First-principles data

DD-r²SCANH with spin-orbit coupling run on rubidium sodium sulfide RbNaS (space group P4/nmm) finished: bandgap difference (lowest direct − fundamental, DD-r2SCANH) = 0.08 eV
HSE06+D3 run on Ge2H (space group R-3m) finished: theoretical bandgap energy = 1.34 eV
r²SCAN+rVV10 run on thallium molybdenum telluride Tl2Mo3Te3 (space group P-6m2) (remark: the magnetic order is undecided) finished: magnetic moment per atom = 0.05 μ_B/atom
r²SCAN+rVV10 run on InNb2CS2 (space group P-3m1) finished: smallest principal value of the plasma frequency tensor = 1.17 eV, largest principal value of the plasma frequency tensor = 5.95 eV, RMS Fermi velocity vF,rms = 6.88 10⁵ m/s, bulk resistivity times mean free path, ρ0λ = 16.3 10⁻¹⁶ Ω m², minimum ρλ over the transport axes = 11.3 10⁻¹⁶ Ω m², highest ρλ among the transport axes = 159.3 10⁻¹⁶ Ω m²
r²SCAN+rVV10 run on sodium scandium selenide NaSc4Se5 (space group R3m) finished: current spin polarisation (positive for majority spin) = 0.0 %
r2SCAN run on SrK4Si3O9 (space group Ama2) finished: average volume per atom = 15.3 Å3/atom
isotropic Eliashberg theory in PBEsol run on HfTc2Al intermetallic (space group Fm-3m) finished: isotropic Migdal–Eliashberg critical temperature = 6.5 K
HSE06 run on potassium trifluorostannate(II) (KSnF3) (space group R3c) finished: theoretical minimum direct energy gap = 5.18 eV